DFT results

At the r2SCAN meta-GGA level, carbon-doped InAlP₂ (P-4m2) containing 6.8×10²⁰ cm⁻³ of substitutional C_In (6.25% of that sublattice) (ordered alloy, periodic array of neutral dopants, at the undoped r2SCAN lattice, site symmetry m, no spin-orbit coupling) (remark: not checked against measurements; another form is close in energy, and other methods may prefer it) shows an atom-projected weight of C at the conduction band edge E_C of 1.3 % and a CBM spin splitting (minority − majority) of -0.012 eV.